Simulation summary

Calculations on L21 Ni2TaAl with r2SCAN meta-GGA yield a mean atomic volume of 13 Å³/atom.

Calculations on Cs6H5I (space group C2/m) with r2SCAN+rVV10 shifted to the HSE06 gap yield a long-wavelength refractive index of 1.70, a high-frequency dielectric constant ε_∞ of 2.87, a refractive index n (λ = 589 nm) of 1.75, a Δn(λ → ∞) of 0.004, a birefringence at a wavelength of 589 nm of 0.006 and an Abbe number of 18.